DFT results

Within DFT-r2SCAN, GaNbO6Ra2 (space group Fm-3m, cubic) is found to have a formation energy of -2.82 eV/atom.

CuKS4W (space group I-4, tetragonal) was studied in HSEsol, where its formation energy equals -0.77 eV/atom.

Ti3Fe4Co8 (space group Pm-3m) was studied in DFT-r2SCAN, where its formation energy equals -0.10 eV/atom.

Within DFT-r2SCAN, YCu3O6 (space group C2/m) is found to have a formation energy of -1.35 eV/atom.

Within DFT-r2SCAN, Cu2MgO4Ti (space group Pnnm, orthorhombic) (no spin) is found to have a formation energy of -2.19 eV/atom.

Within DFT-r2SCAN, CaMgSi (calcium magnesium silicide) (space group P-62m, hexagonal) (no spin) is found to have a formation energy of -0.49 eV/atom.

Within r2SCAN+D4, molybdic anhydride-II is found to have a formation energy of -2.07 eV/atom. Experiment gives MoO3 (molybdite, Pnma) a formation enthalpy of -745.2 kJ/mol (298 K).

O30S20Si16Sn9 (space group C2, monoclinic) was studied in r2SCAN+rVV10, where its formation energy equals -2.00 eV/atom.

I2Mo2Se (space group P1, triclinic) (no spin) was studied in DFT-r2SCAN, where its formation energy equals -0.51 eV/atom.

URhC2 (space group P4/nmm) was studied in DFT-r2SCAN, where its formation energy equals -0.15 eV/atom.

CdTe3TlY (space group R3m, rhombohedral) was studied in r2SCAN+rVV10, where its formation energy equals -0.98 eV/atom.

MnO6Pd3 (space group Cmmm, orthorhombic) was studied in r2SCAN+U, where its formation energy equals -0.97 eV/atom.

BO3Sb (space group P-1, triclinic) (no spin) was studied in DFT-r2SCAN, where its formation energy equals -1.95 eV/atom.

Within DFT-r2SCAN, NaNb3O6 (space group P6_322, hexagonal) is found to have a formation energy of -2.56 eV/atom.

Within DFT-PBE, La3N6V2 (space group I4/mmm, tetragonal) is found to have a formation energy of -1.30 eV/atom.

Within DFT-PBE, As2Sc3Ti (space group P4/mmm, tetragonal) is found to have a formation energy of -0.96 eV/atom.

Within r2SCAN+rVV10, beta-bismuth(I) iodide is found to have a formation energy of -0.33 eV/atom. As measured, it has a formation enthalpy of -13.33 kcal/mol (298 K).

Within r2SCAN+U, Cr2Li3O5 (space group P1, triclinic) is found to have a formation energy of -2.29 eV/atom.

Within DFT-r2SCAN, ZrNb3 (space group Cmmm) is found to have a formation energy of 0.08 eV/atom.

Within DFT-PBE, Li2RhSi3 (space group P6_3/mmc, hexagonal) is found to have a formation energy of -0.48 eV/atom.

HfOsGe (space group Ima2) was studied in DFT-r2SCAN, where its formation energy equals -0.67 eV/atom.

NiO2Rb5 (space group Immm, orthorhombic) was studied in DFT-r2SCAN, where its formation energy equals -0.72 eV/atom.

CsMnSb (space group P4/nmm, tetragonal) was studied in DFT-PBE, where its formation energy equals -0.20 eV/atom.

Within r2SCAN+U+rVV10, Ba2H6MnO16P4 (space group P2_1/c, monoclinic) is found to have a formation energy of -2.29 eV/atom.

BaRhSb (space group P-6m2) was studied in DFT-r2SCAN, where its formation energy equals -0.79 eV/atom.

Na4SnS4 (sodium orthothiostannate) (space group P-42_1c, tetragonal) was studied in r2SCAN+rVV10, where its formation energy equals -1.15 eV/atom.

Within DFT-r2SCAN, RbBiF6 (rubidium hexafluorobismuthate) (space group R-3, rhombohedral) is found to have a formation energy of -2.40 eV/atom.

Co2Se4Zn (space group Fd-3m, cubic) was studied in DFT-r2SCAN, where its formation energy equals -0.46 eV/atom.

KNa3O4Si (space group P-1, triclinic) was studied in DFT-r2SCAN, where its formation energy equals -2.25 eV/atom.

AlCa2O6Ta (space group P2_1/c, monoclinic) was studied in DFT-r2SCAN, where its formation energy equals -3.37 eV/atom.

MnSeO3 (manganese(II) selenite) (space group R-3, rhombohedral) was studied in r2SCAN+U, where its formation energy equals -1.42 eV/atom. Experimentally, MnSeO3 (amorphous) has a formation enthalpy of -165.9 kcal/mol (298 K, solution calorimetry).

Within DFT-PBE, B8UY (space group Cmmm, orthorhombic) is found to have a formation energy of -0.53 eV/atom.